DFT results

## silver cyanide (space group #160), biaxial ε∥ = -1%, (11-20) plane
mTASK results
calculated smallest direct gap: 5.229 eV

## CoPd5 (space group #65)
TPSS results
remark: doubtful: the cells may be in different spin or electronic states, so their differences needn't come from the stated change
density of states within about 0.2 eV of the Fermi level: 1.261 states/eV per atom
spin polarisation near the Fermi level: -52.88 %
largest spin moment on one atom: 2.156 μB

## Pb5Hf3Ti2O15 (space group R3m), at 5 GPa
HSE results
change in volume: -3.242 %

## CsKGe2H6 (space group Pm), on the lattice of RbKGe2H6
r²SCAN results
bulk modulus: 17 GPa